We ran r²SCAN+D3(BJ) on BaMgO2 in P4/mmm, No. 123 (remark: doubtful: it includes the strain energy of another functional's geometry) and found that its energy of mixing from MgO and BaO in the Fm-3m structure is 717.2 meV/atom.